Q: What does r2SCAN meta-GGA give for K₂CdIn₇ (space group P4̄m2, No. 115)?
A: The E_form is -0.23 eV per atom.

Q: What does r2SCAN meta-GGA give for CaGd₂Te₄ (space group C2/m, No. 12)?
A: The E_form is -1.73 eV per atom.

Task: estimate the r2SCAN meta-GGA result for CuRuO₄ (space group P2/c, No. 13).
Answer: E_form -0.87 eV per atom

Task: estimate the r2SCAN meta-GGA result for NiPdSn₂ (space group P2₁/m, No. 11).
Answer: E_form -0.32 eV per atom

Task: estimate the r2SCAN meta-GGA result for Hf₂W₃Re₂ (space group I4/mmm, No. 139).
Answer: E_form -0.16 eV per atom

Q: What does r2SCAN+rVV10 give for PdTe₅ (space group P2/m, No. 10)?
A: The E_form is -0.14 eV per atom.

Task: estimate the r2SCAN meta-GGA result for Ni₃PtAl₄ (space group P4/mmm, No. 123).
Answer: E_form -0.75 eV per atom

Q: What does OFR2 give for Rh₄Pd₅ (space group I4/mmm, No. 139)?
A: The E_form is 0.09 eV per atom.